Q: What does DFT-PBE give for RuNiAl<sub>2</sub> in #123?
A: The energy of formation is -0.7 eV per atom.

Task: estimate the DFT (r2SCAN) result for Sn<sub>2</sub>CO<sub>6</sub> in #21 (remark: doubtful: it includes the strain energy of another functional's geometry).
Answer: energy of formation -1.2 eV per atom

Q: What does DFT-PBEsol give for AlB<sub>2</sub>N<sub>2</sub>As in #8?
A: The energy of formation is -0.7 eV per atom.

Q: What does r2SCAN+rVV10 give for Au<sub>2</sub>BiSbTe<sub>4</sub> in #9 (remark: doubtful: it includes the strain energy of another functional's geometry)?
A: The energy of formation is -0.1 eV per atom.

Task: estimate the DFT-PBEsol result for Mg<sub>2</sub>HfZrO<sub>6</sub> in #123.
Answer: energy of formation -2.7 eV per atom

Task: estimate the SevenNet-l3i5 (machine-learned potential) result for ordered Cd<sub>0.5</sub>Zn<sub>0.5</sub>Te in #156.
Answer: energy of formation -0.5 eV per atom

Task: estimate the DFT (r2SCAN) result for Pb<sub>2</sub>ZrNbO<sub>6</sub> in #160.
Answer: energy of formation -2.5 eV per atom

Q: What does vdW-DF-cx give for Na<sub>4</sub>RuIrO<sub>6</sub> in #5?
A: The energy of formation is -1.5 eV per atom.